K₂ScInCl₆ (space group No. 148) / DFT-LDA / calculated band gap: 2.3 eV
ScAgO (space group No. 129), using the LuAgO cell parameters / DFT (PBEsol) (remark: without LO-TO splitting) / highest zone-center phonon: 523 cm⁻¹
Hg2Cd4SeTe5 (space group P3m1) / PET-MAD-S 1.6 (machine-learned potential) / shear modulus (Hill average): 11.83 GPa / Young's modulus (Hill average): 32.28 GPa / elastic constant C11: 59.48 GPa / elastic constant C12: 31.28 GPa / elastic constant C13: 27.10 GPa / elastic constant C33: 65.88 GPa
YZrZn₄ (space group No. 216) / r2SCAN meta-GGA / volume: 18 Å³ per atom
ordered Ga₂CS₀.₅Se₀.₅ (space group No. 82) / r2SCAN meta-GGA / electron effective mass: 0.30 electron masses
MgCdHgS₃ (space group No. 44) / r2SCAN meta-GGA / formation energy: -0.9 eV per atom
GaAl₆P₄As₃ (space group No. 160) / r2SCAN meta-GGA / volume: 21 Å³ per atom
α′-CoFe / r2SCAN meta-GGA / formation energy: -0.2 eV per atom
Cd₂SrWO₆ (space group No. 12) / r2SCAN+D3(BJ) / hole mass (harmonic mean over directions): 2.176 m_e
Mg₂HfIn (space group No. 123) / PET-OMat-S (machine-learned potential) / elastic constant C44: 53.07 GPa / Poisson's ratio (Hill average): 0.224 / longitudinal speed of sound in a polycrystal: 4.319 km/s / transverse speed of sound in a polycrystal: 2.576 km/s / elastic Debye temperature: 306.3 K
ordered Hf₀.₅Zr₀.₅Au (space group No. 99) / r2SCAN meta-GGA / density of states within about 0.2 eV of the Fermi level: 0.488 states/eV per atom / mean Fermi velocity: 4.816 10⁵ m/s
CoNi₈ (space group No. 139) / optB86b-vdW / magnetic moment: 0.7 μB per atom